interface between SiO2 and Si(001), Si dangling bond (backed by three Si, a model of the Pb1 centre) with added S near the interface, 0.7 Å into the Si from interface 2
functional: DFT-r2SCAN
remark: one site in one model; a lower structure may be missing; the passivant also bonds to other atoms; the same calculation in HSE06 missed its lab check
+1/0 trap level above the silicon valence band edge: 0.01 eV
0/-1 trap level above the silicon valence band edge: 0.35 eV

N vacancy with added 2 F near the interface of Si3N4 on Si(001), 0.1 Å into the Si from interface 1
functional: TASK
remark: one site in one model; one charge is only metastable; the same calculation in HSE06 missed its lab check
0/-1 trap level above the silicon valence band edge: 1.19 eV